Within PET-MAD-S 1.6+D3(BJ) (machine-learned potential), hexagonal ordered W0.5Mo0.5O2 (space group P-6m2, no. 187) (-0.5% [1-100] uniaxial strain) is found to have a lowest zone-center optical phonon frequency (negative if imaginary) of 22.75 cm^-1.
Within EAM (force field), rhombohedral AgCu2Al2 (space group R3m, no. 160) is found to have a lowest zone-center optical phonon frequency (negative if imaginary) of 53.01 cm^-1.
trigonal Te (space group P3121) was studied in PBEsol+D3, where its lowest zone-center optical phonon frequency (negative if imaginary) equals 78.33 cm^-1.
D022 niobium trialuminide (+1.2% [001] uniaxial strain) was studied in SevenNet-0 (machine-learned potential), where its lowest zone-center optical phonon frequency (negative if imaginary) equals 120.9 cm^-1.
Within PBE, monoclinic lutetium pyrosilicate (space group C2/m, no. 12) (using the In2Si2O7 cell parameters) is found to have a lowest zone-center optical phonon frequency (negative if imaginary) of 86.41 cm^-1.
Within PET-OMat-S (machine-learned potential), monoclinic Au3In2Ag (space group C2/m, no. 12) is found to have a lowest zone-center optical phonon frequency (negative if imaginary) of -27.85 cm^-1.
rhombohedral Hg2Cd5S6Te (space group R3m, no. 160) was studied in Stillinger-Weber (force field), where its lowest zone-center optical phonon frequency (negative if imaginary) equals 29.23 cm^-1.
tetragonal Ca2FeTaO6 (space group P4/mmm, no. 123) was studied in PET-OMat-S (machine-learned potential), where its lowest zone-center optical phonon frequency (negative if imaginary) equals -80.12 cm^-1.
Within LDA, cubic ordered Si0.125Ge0.875 (space group P-43m, no. 215) (+1.6% (111) biaxial strain, out-of-plane dimension fixed) is found to have a lowest zone-center optical phonon frequency (negative if imaginary) of 80.99 cm^-1.
trigonal BaTiCO (space group P3m1, no. 156) was studied in PBEsol, where its lowest zone-center optical phonon frequency (negative if imaginary) equals 108.0 cm^-1.
rhombohedral Pt4Bi7Sb (space group R3, no. 146) was studied in SevenNet-l3i5 (machine-learned potential), where its lowest zone-center optical phonon frequency (negative if imaginary) equals 29.68 cm^-1.
Within PET-MAD-S 1.6 (machine-learned potential), CoNiSi4 (space group P4/mmm) (-2% biaxial strain in the (001) plane) is found to have a lowest zone-center optical phonon frequency (negative if imaginary) of 211.6 cm^-1.